DFT results

Formula & Space group & Functional & Bulk modulus [GPa] \\
\hline
triclinic MoNOF$_{7}$ & P-1, No. 2 & r2SCAN+rVV10 & 24 \\